Simulation summary

compound & symmetry & case & functional & volume [Å³ per atom] \\
\hline
Cs2PbZn2S4 & C2/m & +1.6% biaxial strain in the (001) plane & r2SCAN & 28.5 \\
Ta₅Pd₂ & I4/mmm, tetragonal & uniaxial [100] strain of +1.2% & PET-MAD-S 1.6 (machine-learned potential) & 17.2 \\